- RuSi in Pm-3m, No. 221, under a constant hydrostatic pressure of 8 GPa, in shear on (110) along [001], other stresses relaxed, stress and strain counted from the hydrostatic state: r2SCAN (remark: past the first instability in r2SCAN) distance between the Ru-Si neighbours that the load stretches most (at 35% shear strain) 3.133 Å